Simulation summary

The reaction Si-Si + H2 → Si-H + H-Si of one molecule with one Si-Si bond in hydrogenated amorphous silicon carbide (SiC:H) with 42% H (modelled as Si40C44H60) (at one 2.41 Å bond picked as typical, with the attacked Si bonded to 3 C and 1 Si, and the leaving Si to 3 C and 1 Si at angles of 100°, 104° and 118° to the bond, at the transition state) was studied in r2SCAN+rVV10 (remark: the glass is a bond-switching model; other bonds change too; the highest of 4 saddles; the search may have missed a lower form), where its wavenumber of the imaginary mode with the remaining glass immobilised equals 1079 cm-1, its separation between the attacked Si and the departing Si equals 3.55 Å, its internuclear distance r between the target silicon and the molecule's hydrogen atom that attacks it equals 1.49 Å, its distance between the molecule's attacking and transferred hydrogen atoms equals 2.85 Å and its internuclear distance r from the migrating H to the leaving-group Si equals 1.50 Å.
Within r2SCAN+rVV10, the reaction Si-CH3 + H2 → Si-H + CH4 of one molecule with one Si-CH3 bond in porous organosilicate glass (SiCOH) with two methyl groups to three Si (modelled as Si27C18O45H54) (at one 1.83 Å bond picked for a low product, with the attacked Si bonded to 3 O and 1 C, and the leaving C to 3 H and 1 Si at angles of 110°, 110° and 111° to the bond, at the transition state) (remark: the glass is a bond-switching model; other bonds change too) is found to have a wavenumber of the imaginary mode with the remaining glass immobilised of 1254 cm-1, an interatomic distance from the attacked Si center to the leaving-group C of 2.13 Å, an internuclear distance r between the target silicon and the molecule's hydrogen atom that attacks it of 1.66 Å, a distance between the molecule's attacking and transferred hydrogen atoms of 1.13 Å and an internuclear distance r from the migrating H to the leaving-group C of 1.37 Å.
The reaction Si-H + H2 → Si-H + H2 of one molecule with one Si-H bond in amorphous SiCN:H with a hydrogen content of 39 at.% (simulation cell Si₃₆N₂₂C₂₈H₅₄) (at one 1.46 Å bond picked for a low product, with the attacked Si bonded to 1 H and 3 N, and the leaving H to 1 Si, at the transition state) was studied in r2SCAN+rVV10 (remark: the glass is a bond-switching model; other bonds change too), where its wavenumber of the imaginary mode with the remaining glass immobilised equals 1228 cm-1, its interatomic distance from the attacked Si center to the leaving-group H equals 1.68 Å, its internuclear distance r between the target silicon and the molecule's hydrogen atom that attacks it equals 1.67 Å, its distance between the molecule's attacking and transferred hydrogen atoms equals 1.10 Å and its H···H separation (leaving atom to transferred atom) equals 0.99 Å.